Computed values

With r²SCAN, we obtain for tetragonal Ge₂PdYZn [I4̄m2] a ρ_calc of 7.508 g/cm3, a mean nearest-neighbour (NN) spacing of 2.605 angstrom, a length of lattice vector a of 4.086 angstrom, a lattice constant c of 10.76 angstrom and an average Ge-site bond length (5 nearest neighbors) of 2.502 angstrom.
With PBEsol, we obtain for tetragonal silica [I4̄2d] (+3% uniaxial strain along [110]) a computed band gap of 5.7 eV. Experiment gives unstrained SiO2 (phase not stated) a band gap of 9.0 eV (indirect).
Calculations on monoclinic Cd₂Rb₂SnTe₄ [C2/m] (on the lattice of Rb2SnZn2Te4) with HSEsol yield a computed band gap of 1.4 eV.
Calculations on Y3ZnIn2 [P4/mmm] with r2SCAN+SOC yield a volume per atom of 25 A^3/atom.
With PBEsol, we obtain for monoclinic O₆PdPt₂Rh₃ [C2/m] a volume per atom of 12 A^3/atom.
Calculations on rhombohedral Cd₃Mg₂S₄Se [R3m] with DD-RSH-CAM+SOC yield a computed lowest direct band-gap energy E_dir of 2.566 eV.
Calculations on rhombohedral AlH₆Mn [R3̄] with HSE06 (remark: doubtful: it relaxed to a cell whose proportions differ from the given one's by over 8%) yield a mean density of states in a window of roughly ±0.2 eV centred on EF of 0.066 states/eV per atom, an electron spin polarization in an energy window around EF of 100 % and a maximum local spin moment of 3.465 Bohr magnetons.
Calculations on Ca3SeC3 [Cmmm] (+1.5% uniaxial strain along [010], other dimensions held) with PBEsol yield a wavenumber of the lowest-lying optical phonon at the Brillouin zone centre (negative if imaginary) of 49.02 cm⁻¹.
With r²SCAN, we obtain for tetragonal CrHf₄ [I4/m] (on the lattice of Ta4Cr) a mean density of states in a window of roughly ±0.2 eV centred on EF of 1.011 states/eV per atom.
With PBEsol+U+SOC, we obtain for hexagonal cadmium oxide [P6₃mc] (remark: doubtful: the gap is so narrow that the bands may be crossed or inverted) a computed band gap of 0.0 eV. Measurements on CdO (phase not stated) find a band gap of 0.84 eV (100 K, indirect, thermoreflectance).
With PBEsol, we obtain for RuCuZn [P4/nmm] (on the lattice of RuCuAl) (remark: without LO-TO splitting) an ω_max(Γ) of 284 cm⁻¹.
With PBEsol, we obtain for titanite-type CaGe2O5 [C2/c] (+2% biaxial strain in the (001) plane) an energy difference ΔE with respect to the unstrained lattice of 6.746 meV/atom and a mean in-plane normal stress in the tension-positive convention of 4.582 GPa.
With r²SCAN, we obtain for orthorhombic AlS₄W [Cmmm] a volume per atom of 19 A^3/atom.
Calculations on rhombohedral Hf₂IrMn₃ [R3̄m] (-2% biaxial strain in the (11-20) plane) with r²SCAN (remark: not the ground state; without LO-TO splitting) yield an ω_max(Γ) of 377 cm⁻¹.
With HSE06, we obtain for trigonal CHf₆NO [P312] (-3% uniaxial strain along [1-100]) a volume per atom of 15 A^3/atom.
Calculations on YAgS2 [P2/m] with PET-OMat-S+D3(BJ) (machine-learned potential) (remark: without LO-TO splitting) yield an ω_max(Γ) of 324 cm⁻¹.
With PBEsol, we obtain for W2Ti [Cmmm] (on the lattice of W2Mo) an intrinsic resistivity at 300 K of 14 μΩ-cm.
With LDA, we obtain for tetragonal Co₄MoTi₅ [P4/mmm] (-0.75% biaxial strain in the (110) plane) a computed band gap of 0.0 eV.
With HSE06, we obtain for hexagonal AuGeLu [P6₃mc] (-2% uniaxial strain along [1-100]) a computed band gap of 0.0 eV.
With SevenNet-0 (machine-learned potential), we obtain for tetragonal GaNiZn [P4₂/mmc] a heat of formation of -0.3 eV atom⁻¹.
With PBEsol, we obtain for KNa2Au3BiSb [R3m] an arithmetic mean of the Voigt and Reuss shear moduli of 15.45 GPa, a polycrystalline Young's modulus (Hill) of 39.43 GPa, a single-crystal elastic constant C11 of 52.13 GPa, a single-crystal elastic constant C12 of 25.73 GPa, a single-crystal elastic constant C13 of 17.68 GPa and a single-crystal elastic constant C33 of 41.68 GPa.
With PET-OMat-S (machine-learned potential), we obtain for tetragonal BNbO₄ [I4̄] a single-crystal elastic constant C44 of 43.18 GPa, a Poisson's ratio (Voigt–Reuss–Hill average) of 0.336, an isotropic aggregate VP of 7.543 km/s, a speed of sound (shear waves, polycrystal) of 3.745 km/s and a θD from the mean sound velocity of 470.5 K.
With PET-OMat-S (machine-learned potential), we obtain for rhombohedral CaCuPt₃Sr [R3m] a volume per atom of 19 A^3/atom.
With GLLB-SC, we obtain for rhombohedral F₆PdSr [R3̄] (remark: doubtful) a CBM effective mass of 4.87 m₀.
With PET-OMat-S (machine-learned potential), we obtain for trigonal CGe₂NZr₄ [P3̄m1] a wavenumber of the lowest-lying optical phonon at the Brillouin zone centre (negative if imaginary) of 76.62 cm⁻¹.
Calculations on LaAu5 [F-43m] with PET-MAD-S 1.6 (machine-learned potential) yield a heat of formation of -0.5 eV atom⁻¹.
Calculations on monoclinic ordered Sn₀.₅Si₂.₅N₄ [Pm] with r²SCAN yield a mean electronic dielectric constant ε∞ of 4.290 and a n_avg (long-wavelength limit, mean over directions) of 2.071.
Calculations on tetragonal GeTe₄Zn₂ [I4̄2m] with PBEsol (remark: without LO-TO splitting) yield an ω_max(Γ) of 220 cm⁻¹.
Calculations on orthorhombic AsP₂TeY₄ [Cmmm] with MACE-MPA-0 (machine-learned potential) yield a heat of formation of -1.6 eV atom⁻¹.
With LDA, we obtain for rhombohedral strontium hafnate [R3̄c] a volume per atom of 13 A^3/atom.
With HSE06, we obtain for tetragonal As₂CdMgRb₂ [P4̄m2] a computed band gap of 1.2 eV.
Calculations on Mo4Al [I4/m] with PET-OMat-S (machine-learned potential) yield a volume per atom of 16 A^3/atom.